Computed values

orthorhombic titanium vanadium niobium silicide TiV₂NbSi₈ [Pmm2] was studied in r²SCAN, where its volume equals 13.7 Å³ per atom. Within GGA-PBEsol, orthorhombic intermetallic AuAgHg₂ [Pmm2] ((001)-plane biaxial strain: -0.75%) is found to have a longest distance from Ag to its first shell of neighbours of 3.065 Å and a strain normal to the (001) plane of 1.226 %. monoclinic tin germanide Sn₅Ge₇ [C2] was studied in r²SCAN, where its lattice constant a equals 8.915 Å, its lattice constant b equals 8.978 Å, its lattice constant c equals 7.495 Å, its density equals 6.102 g/cm³, its mean distance to the nearest neighbour equals 2.589 Å and its β of the conventional cell equals 90.34 °. Within GGA-PBEsol, cubic AlLaO3 [Pm-3m] (+3% uniaxial strain along [110]) is found to have an electron effective mass of 0.51 electron masses. Within GGA-PBEsol, rhombohedral NiMnSSe [R3m] is found to have a volume of 14.7 Å³ per atom. rhombohedral Ru₄GeSi₃ [R3] was studied in GW (G0W0@PBEsol), where its theoretical band gap equals 0.27 eV. Within GGA-PBE, trigonal VMoSTe₃ [P3m1] (cell parameters taken from WMoSTe₃) is found to have a largest spin moment on one atom of 1.274 μB. Within MACE-MPA-0 (machine-learned potential), orthorhombic tantalum manganese boride TaMnB₂ [Amm2] (+1.5% biaxial (010) strain at constant perpendicular cell length) (remark: doubtful: it relaxed to a cell whose proportions differ from the given one's by over 8%) is found to have an energy relative to the unstrained cell of 8.553 meV/atom and a mean in-plane stress, positive in tension of 8.999 GPa.